First-principles data

| crystal | symmetry | case | functional | remark | result |
|---|---|---|---|---|---|
| formation of Hf(SiF2I)I3 from HfI4 and SiF2 via gas-phase insertion | - | - | PBE0-D3(BJ)//ωB97X-D3(BJ) | the same calculation in ωB97M-V missed its lab check on transition metals' reaction enthalpies; the bond is only partly broken in the product | heat of reaction ΔH at 298 K -57.2 kJ/mol |
| Ge(111), with one H on each top Ge atom | - | band of the Ge-H stretch of GeH bonded to three Ge (5 modes per cell) at the reacting site before the step Ge-H* + MoO2Cl2 → Ge-MoO2Cl* + HCl, 1.2 nm² cell | rev-vdW-DF2 | not checked against measurements | absolute IR intensity A per cell (E-field perpendicular to the surface) 120 km/mol |
| TMS-functionalized α-cristobalite SiO2(101) with 2.4 O-TMS and 2.4 OH per nm² | - | Cl atom (bonded to Ta; Cl-Ta 2.26 Å) of intact adsorbed TaCl5, adsorption density 0.61 nm⁻² | HSE06 ΔSCF on r²SCAN+rVV10 geometries | not checked against measurements; one of several forms of this termination | Cl 2p3/2 chemical shift referenced to gas-phase TaCl5, mean of 5 Cl bonded to Ta -1.30 eV |
| precursor complex for the gas-phase SiH2Cl2 + GeH2 → GeH2ClSiH2Cl insertion | - | 2S+1 = 1 | ωB97X-D3(BJ) | - | S_rel (298 K, 1 bar, separated reactants as zero) -135.4 J/(mol K); overall charge on the first reactant's atoms by Hirshfeld (stockholder) partitioning 0.12 e |
| the reaction 19/2 HfSi(s) + HfCpCl3(g) → 19/4 HfSi2(s) + 5 HfC(s) + 3/4 HfCl4(g) + 5/2 H2(g) | - | - | rev-vdW-DF2 | this method missed its lab check, putting depositions too far uphill | reaction energy (electronic) -2.55 eV; reaction Gibbs energy at 200 °C with all gaseous species at partial pressures of 1 bar -4.45 eV; reaction Gibbs energy at 300 °C with all gaseous species at partial pressures of 1 bar -4.69 eV; reaction Gibbs energy at 400 °C with all gaseous species at partial pressures of 1 bar -4.94 eV |
| Co_i (within the layer) in free-standing single-layer InSe | - | - | dielectric-dependent range-separated hybrid r²SCAN | - | q at E_F = E_VBM + E_g/2 1 e; highest stable charge state 1 e; q_min (stable charge states) -1 e |
| NbAl3 (niobium trialuminide) | I4/mmm, No. 139 | Ca solute, rich limits from the elemental reference phases or the onset of spontaneous vacancy formation, neglecting secondary compound phases | optB86b-vdW on r²SCAN geometries | the same calculation in r2SCAN missed its lab check | Q (V_Al mechanism, equilibrium, Nb-rich, from the most stable site) 2.91 eV; equilibrium activation energy Q for diffusion via Al vacancies in the Al-rich limit, measured from its lowest-energy site 5.16 eV |
| amorphous phase of GeSe | - | reaction Ge-Ge + H2S → Ge-SH + H-Ge of one molecule with one Ge-Ge bond, at one 2.5 Å bond picked for a low product and as typical, with the attacked Ge bonded to 3 Se and 1 Ge, and the leaving Ge to 4 Ge at angles of 82°, 107° and 112° to the bond | r²SCAN+rVV10 | this method missed its lab check on reaction energies; a learned potential made the glass | Δ_rE relative to the infinitely separated molecule and glass, negative if exoergic 0.40 eV |
| amorphous In-Ga-Zn oxide (In:Ga:Zn = 5:1:6) | - | In atom (with a share of the trapped electrons; neighbours O at 2.06, 2.13, 2.25 and 2.27 Å; nearest metal Zn at 3.18 Å; 1.96 Å from the defect) at an O vacancy with one H 3.2 Å away (charge -1; as H on metal; the missing O was bonded to 1 In, 1 Ga and 1 Zn; the metals nearest to the vacant site are In at 1.7 Å, In at 2.0 Å, In at 2.3 Å, Zn at 2.3 Å and Zn at 3.7 Å) | r2SCAN | such values missed their lab check, which had only other elements; a learned potential made the glass; the structure isn't a minimum in HSE06; metals trap two of the electrons, and in HSE06 such forms are almost never as stable as charge +1 | ¹¹⁵In NQCC (C_Q) 245 MHz; asymmetry parameter of the nuclear quadrupole interaction 0.55 |
| diffusion of the interstitial F along the Σ5 (210)[001] symmetric tilt grain boundary in L12 Al3Sc | - | - | RPBE | not checked against measurements; some host atoms leave their sites in the lowest form | migration energy along [001] 0.45 eV; migration energy along [1-20] 0.71 eV; lowest activation energy for migration along the boundary minus that in the bulk -0.05 eV; migration barrier in the easiest direction minus the bulk's, plus the segregation energy -1.10 eV |
| hydroxylated (0001) surface of α-Al2O3 with a bridging OH coverage of 15.3 per nm² | - | ordered monolayer of the aminosilane C15H35NOSi (O-H* + R-SiMe2(NMe2) → O-SiMe2R* + HNMe2, R = 11-hydroxyundecyl), grafting density 2.56 molecules/nm², 2 per simulation cell | r²SCAN+rVV10 on rev-vdW-DF2 geometries | this kind of calculation missed its lab check; such changes were mostly too negative | ΔWF upon coating (vacuum-level offset, band bending not included) -0.34 eV |
| NiSi (nickel monosilicide) | Pnma, No. 62 | suspended (001)-oriented film, 1.11 nm in thickness,, 16 atomic planes, both surfaces ending in Si 0.59 Å above the adjacent Ni plane as cut, ordered O overlayer adsorbed on the upper surface at a coverage of 5.9 atoms nm⁻² | RPBE on rescaled r²SCAN geometries | not checked against measurements | energy of adsorption per oxygen atom from 1/2 O2, negative when bound, neglecting zero-point vibrations -2.65 eV |
| beta-Ga2O3 | C2/m | Au on Ga's site, on the Ga site with 6 O neighbours at a mean 2.00 Å, net spin 1 μB at charge -1 and 0 μB at charge -2 | DD-r²SCAN | it has rearranged away from the named sites | (−/2−) CTL above the VBM 4.37 eV; (−/2−) CTL below the CBM 1.17 eV |
| Ge–Ge bond breaking in Ge(OH)3–GeH3 by neutral HF accompanied by H3O⁺ in aqueous medium, a molecular model of germanium | - | 3 additional explicit water molecules, 1 M preassociated etchant, associative pathway | LC-ωPBE-D3(BJ)/SMD//B3LYP-D4 | this method missed its lab check; in ωB97M-V/SMD it lies below a neighboring minimum, so is no barrier from that side | Gibbs free energy of TS3 (H transfer) relative to the separated reactants at 25 °C 181.1 kJ/mol |
| HfSiO4 (hafnium silicate) | I4_1/amd, No. 141 | Si_Hf-V_Hf associate, charge 0, spin 1, about C1 symmetry, nucleus: Hf with 8 O at 1.98 to 2.38 Å, 3.98 Å from the atom with the most spin | r²SCAN on HSE06 geometries | - | net unpaired spin inside the atomic Voronoi polyhedron -0.009 electrons |
| InP (indium phosphide) | F-43m, No. 216 | oxygen on the phosphorus sublattice at the P-core 90° Shockley partial dislocation, Burgers vector 1/6⟨112⟩, line along ⟨110⟩, glide plane (111), core structure: glide set, with the double-period reconstruction, one defect per 16.7 Å of line | r2SCAN | this method missed its lab check in Si; includes the potential of a charged line, which depends on the cell | defect–dislocation binding energy at E_F = E_V + 0.49 eV, positive for attraction 1.20 eV; defect–dislocation binding energy at E_F = E_V + 1.03 eV, positive for attraction 2.11 eV |